First-principles data

With r2SCAN, we obtain for Y2TeSeH2 (space group P-6m2) a calculated density of 5.904 g/cm3, a nearest-neighbor distance averaged over all atoms of 2.521 angstrom, a cell length a of 3.919 angstrom, a lattice constant c of 8.168 angstrom and an average nearest-neighbor distance at the 3-coordinate Y site of 2.263 angstrom. With r2SCAN, we obtain for PtB2 (space group Pmmn) (remark: doubtful) a calculated density of 12.02 g/cm3.